Simulation summary

gas-phase reaction Mo(CO)5(N2) → Mo(CO)5 + N2 by PBE0-D3(BJ) => Mo-N bond length to the leaving ligand in the reactant 2.138 Å, Wiberg-Mayer bond order to the leaving group (total) 0.44, relaxed force constant of the bond that breaks 125 N/m, atoms-in-molecules (AIM) charge on the leaving ligand in the reactant -0.16 e, bond snapping energy (electronic, unrelaxed fragments) 97 kJ/mol
orthorhombic Hf0.5Zr0.5O2(100) on amorphous SiO2, interstitial H (charge +1; 0.4 Å into the orthorhombic Hf0.5Zr0.5O2 from the interface; nearest its centre are H at 0.0 Å, O at 1.0 Å and O at 2.1 Å) in a stack by PBEsol on HSE06 geometries (remark: atoms' shifts narrowly missed their lab check; one small model of the interface; the alloy is an ordered stand-in) => defect-induced Zr 3d BE shift in the initial-state approximation (one atom, 3.5 Å from the defect center) 0.17 eV, defect-induced Si 2p BE shift in the initial-state approximation (one atom, 3.5 Å from the defect center) 0.21 eV, defect-induced Si 2p BE shift in the initial-state approximation (one atom, 3.6 Å from the defect center) 0.32 eV
cubic boron arsenide, sulfur-for-arsenic substitution (S_As), charge state +1, free-carrier scattering neglected, defect concentration 1 × 10²⁰ cm⁻³ by r²SCAN + T-matrix and Boltzmann transport (remark: this method missed its lab check on dopants that give free carriers) => lattice contribution to thermal conductivity at 300 K including boundary scattering with Lb = 20 nm 20.4 W/mK, lattice contribution to thermal conductivity at 300 K including boundary scattering with Lb = 100 nm 62.8 W/mK, lattice contribution to thermal conductivity at 300 K including boundary scattering with Lb = 1000 nm 156 W/mK
gas-phase silylation ScCp3 + SiH4 → Sc(SiH3)Cp2 + CpH by transition-state theory with Eckart tunneling on ωB97M-V//ωB97X-D3(BJ) (remark: not checked against measurements) => log₁₀ of the second-order rate constant (cm³ molecule⁻¹ s⁻¹) in the infinite-pressure limit at 100 °C -29.4, log₁₀ of the second-order rate constant (cm³ molecule⁻¹ s⁻¹) in the infinite-pressure limit at 200 °C -26.0, log₁₀ of the second-order rate constant (cm³ molecule⁻¹ s⁻¹) in the infinite-pressure limit at 300 °C -23.7, log₁₀ of the second-order rate constant (cm³ molecule⁻¹ s⁻¹) in the infinite-pressure limit at 400 °C -22.1
Si(111) with a monolayer of H (one on each outermost Si atom), etch step (*Si)SiH2Cl → *SiCl + SiH2(g) (SiH2 leaving), cell area 1.15 nm² by r²SCAN+rVV10 (remark: the saddle covers only part of the step; the saddle may be that of another motion; so low a frequency is only rough) => lower limit of the transition-state imaginary vibrational frequency 52 1/cm
Hf0.5Zr0.5O2 in the polar orthorhombic Pca2_1 structure doped with Sn at 6.25% of cation sites and containing uncompensated O vacancies at 3.12% of O sites, σ = 0, Hf15Zr15Sn2O62 SQS (one configuration), homogeneous P reversal through Pbcm, O anions traversing the metal planes by r²SCAN+rVV10 (remark: this method missed its lab check; real films switch at far lower fields) => intrinsic Ec from the steepest slope of the path (forward) 13.7 MV/cm, intrinsic Ec from the steepest slope of the path (backward) 13.6 MV/cm
NH2-covered SiO2(101) in the α-cristobalite phase with an areal density of 4.9 NH2/nm², reaction N-H* + SiMe3(NMe2) → N-SiMe3* + HNMe2 (SiMe3(NMe2) = (dimethylamino)trimethylsilane), 10 Pa gas pressure, 1.63 nm² cell by transition-state theory on HSE06-D3(BJ)//r²SCAN+rVV10 (remark: r2SCAN+rVV10 missed its lab check on sticking probabilities; the slab has a lower form; the surface is metastable, as it has a lower form) => Arrhenius activation energy of the reaction from the adsorbed state at 250 °C 1.33 eV, log10 of the surface reaction rate constant relative to the adsorbed state, k in s⁻¹, T = 250 °C -2.4, log10 of the reverse rate constant in s⁻¹ at 250 °C -4.6, log10 of the reactive sticking probability at 250 °C -13.7
neutral Rh atom interacting with a neutral Ir atom in vacuum, lowest-energy state found, zero impact parameter, as a function of c.m. collision energy by scalar-relativistic PBE0 (remark: not checked against measurements; lacks spin-orbit coupling, which matters here) => internuclear separation at closest approach for E = 1 eV 1.787 Å, internuclear separation at closest approach for E = 3 eV 1.721 Å, internuclear separation at closest approach for E = 10 eV 1.589 Å, internuclear separation at closest approach for E = 30 eV 1.408 Å, internuclear separation at closest approach for E = 100 eV 1.176 Å
bare (111)-oriented copper surface, surface Cu atom (bonded to 9 Cu, and to P of the adsorbate; 0.1 Å above the adsorbate-free surface's top heavy atom) beside intact adsorbed PCl3, surface coverage 1.14 nm⁻² by r²SCAN on r²SCAN+rVV10 geometries (remark: at best metastable, as a reacted form is lower) => Bader atomic charge q(Cu) in the electronic ground state -0.02 e, Bader charge on core-ionised Cu, counting the hole's positive charge 0.47 e
thermal ALD of Ni2Si on Ni-terminated δ-Ni2Si(100) (axes b < a < c) from Ni(tmeda)Cl2, then SiHCl3, then H2, doses: 10 Pa for 2 s then 100 Pa for 10 s then 100 Pa for 10 s, with 5 s purges, tmeda: tetramethylethylenediamine by a mean-field microkinetic model on optB88-vdW//rev-vdW-DF2 (worse than guessing on published processes) (remark: this model missed its lab check; growth from the precursor alone may be false; the model has no sink for the precursor's carbon, so any that stays limits growth; no sign that the precursor is stable; some by-products' volatility is assumed; a dose's limit may be the assumed depth at some temperatures) => maximum deposition temperature within the ALD window, scanned from 50 to 400 °C 400 °C
amorphous In-Ga-Zn oxide (In:Ga:Zn = 1:1:4), In atom (bonded to 6 O at 2.15 to 2.32 Å), defect-free, quenched sample 1 by r²SCAN with semicore states (remark: such values missed their lab check, which had only other elements; a learned potential made the glass) => ¹¹⁵In NMR quadrupolar coupling parameter C_Q 166 MHz
the reaction cyclo[CH(SiCl3)CHCHCHCH]* → cyclo[CH(SiCl2)CHCHCHCH]* + Cl* on Si-terminated Mo3Si(110) by rev-vdW-DF2 (remark: DFT didn't follow the whole path) => Si-Cl bond length in the transition state (breaking bond) 2.18 Å, magnitude of the TS imaginary frequency with the slab atoms held fixed 103 1/cm, q_Bader(ads) at the TS -0.25 e, ZPVE correction to the forward barrier height 0.01 eV
amorphous 5:1:6 indium-gallium-zinc oxide, In atom (bonded to 5 O; 3.78 Å from the defect) at interstitial H (charge +1; as a hydroxyl; nearest metals Zn at 2.3 Å, Zn at 2.5 Å, In at 2.5 Å, In at 2.7 Å and In at 2.9 Å) by HSE06 on r²SCAN geometries (remark: such values missed their lab check, which had only other elements; a learned potential made the glass) => ¹¹⁵In NMR quadrupolar coupling parameter C_Q -229 MHz
Au3In3Sr in Pmmn, r2SCAN-relaxed structure, a < b < c by LAK + Boltzmann transport with a constant relaxation time (remark: the same calculation in r2SCAN missed its lab check on Hall coefficients for a constant mean free path; a component's sign depends on the scattering that is assumed) => ordinary Hall coefficient R0 at 295 K in a weak field parallel to a (negative for electron-like carriers) 4.57 ×10⁻¹⁰ m³/C, normal Hall coefficient at 295 K (low field along b, negative for n-type conduction) 1.08 ×10⁻¹⁰ m³/C, ordinary Hall coefficient R0 in the low-field limit (T = 295 K, H ∥ c, negative for electrons) 0.251 ×10⁻¹⁰ m³/C, ordinary Hall coefficient R0 in the weak-field limit at 295 K, averaged over directions (negative for electron-like carriers) 1.97 ×10⁻¹⁰ m³/C
B-doped wurtzite AlN with B on 8.33% of cation sites, confined to alternate (0001) planes, no applied stress or strain, Al44B4N48 cell, mono-domain by PBEsol (remark: the same calculation in r2SCAN+rVV10 missed its lab check) => d33 5.6 pm/V, d31 -2.3 pm/V, d15 -2.3 pm/V, film piezoelectric modulus d33,f under substrate clamping, along c 4.22 pm/V
intermediate of the gas-phase ligand exchange Al(CH3CH(CH3)O)(CH3)2 + AlCl3 → Al(CH3)2Cl + Al(CH3CH(CH3)O)Cl2, in the singlet state, with the new bonds and those yet to be cleaved by ωB97X-D3(BJ) => r(Al–O) of the scissile bond 1.86 Å, Mayer bond order (MBO) of the Al–O bond cleaved during the reaction 0.61, r(Al–Cl) of the scissile bond 2.23 Å, Mayer bond order (MBO) of the Al–Cl bond cleaved during the reaction 0.77, d(Al–Cl) for the bond formed by the reaction 2.35 Å, Al–Cl Mayer BO (bond made in the reaction) 0.54
Ru(0001) with one hcp-bound O atom per four top-layer Ru atoms (2×2 periodicity), Cl atom (in C2H6ClSi; bonded to Si, and to Ru of the surface) of reacted SiMe2Cl2 (split into C2H6ClSi (on O and Ru) and Cl (on Ru)), surface coverage 0.99 nm⁻² by RPBE ΔSCF on r²SCAN+rVV10 geometries (remark: not checked against measurements; other products may be lower) => core-level Cl 2p3/2 binding-energy shift (relative to Cl bonded to Si in gaseous SiMe2Cl2, after adding the adsorbate-free surface's work function) -1.16 eV
amorphous 1:1:2 indium-gallium-zinc oxide, Ga atom (neighbours O at 1.80, 1.80, 1.85 and 1.91 Å; nearest metal Zn at 2.98 Å; 2.42 Å from the defect) at interstitial H (charge +1; as a hydroxyl; nearest metals Ga at 2.4 Å, Zn at 2.5 Å, Ga at 3.2 Å, In at 3.3 Å and In at 3.6 Å) by LAK ΔSCF on r²SCAN geometries (remark: not checked against measurements; a learned potential made the glass; without the cell's charged background, about 0.2 eV higher per unit of positive charge) => Ga 2p BE shift vs. mean Ga BE of the defect-free film 0.14 eV
HfO2 in Pca21, P on Hf's site by r²SCAN with HSE06 band edges (remark: the host's gap may be too narrow; this method missed its lab check) => (+/-) level relative to the valence band maximum 3.22 eV, (+/-) level's depth below the conduction band minimum 2.87 eV
perovskite SrTiO3, (110) film clamped to the lattice of LaNiO3, space group Imm2 by PBEsol (remark: not checked against measurements) => wavenumber of the lowest-lying optic mode at the Brillouin-zone centre (20-atom cell, no LO–TO splitting) 62 1/cm, maximum optical phonon frequency at Γ (20-atom cell, LO–TO splitting neglected) 849 1/cm
reaction Al(MeCp)(CH3)* → Al(MeCp)* + CH3* on Al/Sc-terminated Al3Sc(111) by harmonic transition-state theory on rev-vdW-DF2 (remark: this method missed its lab check on barriers) => log10(kf/s⁻¹) at 200 °C 5.8, log10(kf/s⁻¹) at 300 °C 7.0, log10(kf/s⁻¹) at 400 °C 7.9, base-10 logarithm of the per-site reverse rate constant in s⁻¹ at 300 °C and unit coverages 5.9
germanium-I, substitutional titanium atom (Ti_Ge), overall spin moment 1 μB when the defect charge is -1, 2 μB when it is -2, metastable arrangement when it is -1 by r2SCAN (remark: it has rearranged away from the named sites; a lower state was found; one charge would lose its carrier to a band; the carrier changes its orbital on the way; this level is far from its measurements; from an extrapolated curve; such barriers missed their lab check, and real ones can be far lower) => classical electron capture barrier at charge -1 from the configuration coordinate diagram 0.38 eV
GaIrLi2 in F-43m, structure optimized with r2SCAN by r2SCAN => ρ₀λ figure of merit in the constant-mean-free-path approximation 10.2 ×10⁻¹⁶ Ω m²
neutral Nb atom interacting with a neutral Re atom in vacuum, lowest-energy state found, zero impact parameter, as a function of c.m. collision energy by scalar-relativistic CCSD(T) (remark: not checked against measurements; lacks spin-orbit coupling, which matters here; less sure, as one determinant describes the pair poorly) => internuclear separation at closest approach for E = 3 eV 1.589 Å, internuclear separation at closest approach for E = 10 eV 1.500 Å, internuclear separation at closest approach for E = 30 eV 1.357 Å, internuclear separation at closest approach for E = 100 eV 1.149 Å